monoclinic Zr2TiNi3PdAs4 (space group Pm) | HSE06 with spin–orbit coupling | intrinsic carrier conc. (T = 300 K): 1.9e+20 per cm³ | intrinsic carrier conc. (T = 600 K): 2.5e+20 per cm³ | intrinsic carrier conc. (T = 900 K): 3.8e+20 per cm³
hexagonal neodymium palladium arsenide NdPdAs (space group P63/mmc) | r2SCAN with spin–orbit coupling (remark: The undoped crystal's own electrons and holes change the coefficient by 10 μV/K or more up to 10²⁰ per cm³ at 300 K, up to 10²¹ at 600 K and up to 10²¹ at 900 K, and the second set's often at heavier doping and lower temperature too. Those values, of which some even have their sign reversed, hang on the overlap, and on giving electrons and holes the same relaxation time. r2SCAN can close a real gap. In the DFT code and without spin-orbit coupling, HSE06 gives these bands no gap) | intrinsic carrier conc. (T = 300 K): 6.9e+20 per cm³ | intrinsic carrier conc. (T = 600 K): 7.7e+20 per cm³ | intrinsic carrier conc. (T = 900 K): 8.8e+20 per cm³
orthorhombic thallium silver sulfide TlAgS (space group Pnma) | r2SCAN with spin–orbit coupling (remark: The undoped crystal's own electrons and holes change the coefficient by 10 μV/K or more up to 10¹⁸ per cm³ at 600 K and up to 10¹⁹ at 900 K, and the second set's often at heavier doping and lower temperature too. Those values, of which some even have their sign reversed, hang on the gap, and on giving electrons and holes the same relaxation time. r2SCAN usually makes a gap too narrow. HSE06 gives these bands a gap of 0.98 eV) | intrinsic carrier conc. (T = 300 K): 3.8e+14 per cm³ | intrinsic carrier conc. (T = 600 K): 2.3e+17 per cm³ | intrinsic carrier conc. (T = 900 K): 2.6e+18 per cm³
tetragonal HfSiTe (space group P4/nmm) | HSE06 with spin–orbit coupling | intrinsic carrier conc. (T = 300 K): 8.8e+20 per cm³ | intrinsic carrier conc. (T = 600 K): 9.1e+20 per cm³ | intrinsic carrier conc. (T = 900 K): 9.5e+20 per cm³
monoclinic K2Cu2GeS4 (space group P2/c) | r2SCAN with spin–orbit coupling | intrinsic carrier conc. (T = 900 K): 1.2e+16 per cm³
tetragonal tantalum oxide TaO2 (space group I41/a) | HSE06 with spin–orbit coupling | intrinsic carrier conc. (T = 900 K): 2.6e+17 per cm³
Au3P11 (space group Cm) | r2SCAN with spin–orbit coupling (remark: The undoped crystal's own electrons and holes change the coefficient by 10 μV/K or more up to 10¹⁸ per cm³ at 900 K, and the second set's often at heavier doping and lower temperature too. Those values hang on the gap, and on giving electrons and holes the same relaxation time. r2SCAN usually makes a gap too narrow. HSE06 gives these bands a gap of 1.06 eV) | intrinsic carrier conc. (T = 600 K): 7.3e+16 per cm³ | intrinsic carrier conc. (T = 900 K): 1.3e+18 per cm³
AuTeI (space group P21/c) | HSE06 with spin–orbit coupling | intrinsic carrier conc. (T = 600 K): 3.4e+15 per cm³ | intrinsic carrier conc. (T = 900 K): 3e+17 per cm³